At the RPBE//rev-vdW-DF2 level, MoOF₄ adsorbed on Mo(110) already carrying 10.7 CO adsorbates per square nanometre (1.12 nm² cell) (remark: the same calculation in rev-vdW-DF2 missed its lab check on clean surfaces; a ligand has nearly left the adsorbed molecule; it may split as it lands; it binds differently on the clean surface) shows a change in adsorption energy from the clean surface (positive if weaker) of 3.06 eV.
According to optB88-vdW//rev-vdW-DF2, chd adsorbed on Ir(111) precovered with 1.9 hfac per nm² (1.61 nm² cell, chd: 1,3-cyclohexadiene, hfac: hexafluoroacetylacetonate) (remark: the same calculation in rev-vdW-DF2 missed its lab check on clean surfaces; the clean surface's cell may differ in width) has a change in adsorption energy from the clean surface (positive if weaker) of -0.11 eV.